We ran PBEsol ΔSCF on r2SCAN geometries on La incorporated on the Ca sublattice adjacent to a Ca-site vacancy in cubic calcium fluoride (charge -1, atom: F with 3 Ca at 2.24 to 2.25 Å, 2.6 Å from the defect) (remark: such values missed their lab check, which had only other elements) and found that its ΔBE(F 1s) vs. defect-free bulk is -1.14 eV.
We ran r2SCAN+rVV10 on the reaction NMe2* → MeN=CH2* + H* (ligand's decomposition on a metal; following HNMe2 → NMe2* + H) on pristine Pt(111) surface (periodic surface cell, 1.07 nm²) (remark: not checked against measurements; its electronic state is in doubt) and found that its reaction energy is -0.51 eV.